Computed values

formula	system	functional	result
intermediate minimum on the potential energy surface for the gas-phase ligand exchange AlF₃ + BBr₃ → AlBrF₂ + BBr₂F	2S+1 = 1, both reactant-side and product-side bonds present	ωB97X-D3(BJ)	entropy at 298 K and 1 bar relative to the separated reactants -154.7 J/(mol K); total Hirshfeld charge on the first reactant's atoms -0.03 e
precursor complex in the gas-phase ligand metathesis of Ni(C₂H₅)Cl with Zn(C₂H₅)₂ giving Ni(C₂H₅)₂ and Zn(C₂H₅)Cl	singlet spin state	ωB97X-D3(BJ)	entropy at 298 K and 1 bar relative to the separated reactants -179.1 J/(mol K); Ni-C distance (additional bond between the two reactants) 2.34 Å; Ni-C Mayer bond order (additional bond between the two reactants) 0.24; Ni-H distance (shorter additional bond between the two reactants) 1.94 Å; Ni-H Mayer bond order (shorter additional bond between the two reactants) 0.13; Ni-H distance (longer additional bond between the two reactants) 1.95 Å
complex of Ta(CH₃)₂Cl₃ with Al(CH₃)₂Cl formed when Ta(CH₃)Cl₄ and Al(CH₃)₃ exchange ligands in the gas phase	singlet spin state	ωB97X-D3(BJ)	entropy at 298 K and 1 bar relative to the separated reactants -173.4 J/(mol K); Cl-Al distance (additional bond between the two reactants) 2.32 Å; Cl-Al Mayer bond order (additional bond between the two reactants) 0.56; total Hirshfeld charge on the first reactant's atoms 0.05 e
the reactant complex of the gas-phase abstraction Ga(C2H5)3 + CF3 → Ga(C2H4)(C2H5)2 + CHF3	doublet	ωB97X-D3(BJ)	entropy at 298 K and 1 bar relative to the separated reactants -145.7 J/(mol K); Ga-C distance (additional bond between the two reactants) 2.66 Å; Ga-C Mayer bond order (additional bond between the two reactants) 0.14; total Hirshfeld charge on the first reactant's atoms -0.14 e; net spin population on the first reactant's atoms 0.13
reactant complex of the gas-phase silylation MoO2(acac)2 + SiHCl3 → MoO2(SiCl3)(acac) + Hacac	singlet; Hacac: acetylacetone (enol), acac: acetylacetonate	ωB97X-D3(BJ)	entropy at 298 K and 1 bar relative to the separated reactants -168.6 J/(mol K); total Hirshfeld charge on the first reactant's atoms 0.02 e
intermediate of the gas-phase ligand exchange Hf(N(CH3)2)4 + BCl3 → Hf(N(CH3)2)3Cl + BCl2N(CH3)2	2S+1 = 1, both reactant-side and product-side bonds present	ωB97X-D3(BJ)	entropy at 298 K and 1 bar relative to the separated reactants -217.2 J/(mol K); Hf-Cl distance (additional bond between the two reactants) 2.81 Å; Hf-Cl Mayer bond order (additional bond between the two reactants) 0.32; total Hirshfeld charge on the first reactant's atoms 0.12 e
complex of SiCl₂(CH₂CH₃)₂ with Zn(C₂H₅)Cl formed when SiCl₃CH₂CH₃ and Zn(C₂H₅)₂ exchange ligands in the gas phase	singlet spin state	ωB97X-D3(BJ)	entropy at 298 K and 1 bar relative to the separated reactants -177.6 J/(mol K); total Hirshfeld charge on the first reactant's atoms -0.16 e
precursor complex in the gas-phase ligand metathesis of TiH₂F₂ with BH₃ giving TiH₃F and BH₂F	singlet spin state	ωB97X-D3(BJ)	entropy at 298 K and 1 bar relative to the separated reactants -143.7 J/(mol K); Ti-B distance (additional bond between the two reactants) 2.13 Å; Ti-B Mayer bond order (additional bond between the two reactants) 0.61; Ti-H distance (additional bond between the two reactants) 1.99 Å; Ti-H Mayer bond order (additional bond between the two reactants) 0.24; H-B distance (additional bond between the two reactants) 1.28 Å
precursor complex in the gas-phase ligand metathesis of HfF₄ with In(CH₃)₃ giving Hf(CH₃)F₃ and In(CH₃)₂F	singlet spin state	ωB97X-D3(BJ)	entropy at 298 K and 1 bar relative to the separated reactants -177.6 J/(mol K); Hf-C distance (additional bond between the two reactants) 2.76 Å; Hf-C Mayer bond order (additional bond between the two reactants) 0.24; total Hirshfeld charge on the first reactant's atoms -0.28 e
intermediate of the gas-phase protolysis SiH(N(CH3)2)3 + HI → SiHI(N(CH3)2)2 + HN(CH3)2	singlet electronic state, Si still bonded to N and H newly bonded to N, no other reacting bonds present	ωB97X-D3(BJ)	entropy at 298 K and 1 bar relative to the separated reactants -141.9 J/(mol K); total Hirshfeld charge on the first reactant's atoms 0.49 e
intermediate minimum on the potential energy surface for the gas-phase ligand exchange Ti(CH₃)₃Br + Al(CH₃)₃ → Ti(CH₃)₄ + Al(CH₃)₂Br	spin singlet, new bonds made and old ones not yet broken, off-path	ωB97X-D3(BJ)	entropy at 298 K and 1 bar relative to the separated reactants -202.5 J/(mol K); Ti-Al distance (additional bond between the two reactants) 2.78 Å; Ti-Al Mayer bond order (additional bond between the two reactants) 0.17; Ti-C distance (additional bond between the two reactants) 2.87 Å; Ti-C Mayer bond order (additional bond between the two reactants) 0.17; total Hirshfeld charge on the first reactant's atoms -0.01 e
reactant complex of the gas-phase oxidative addition Rh(MeCp) + HBr → RhH(MeCp)Br	total spin 1	ωB97X-D3(BJ)	entropy at 298 K and 1 bar relative to the separated reactants -118.2 J/(mol K); total Hirshfeld charge on the first reactant's atoms -0.15 e; net spin population on the first reactant's atoms 1.93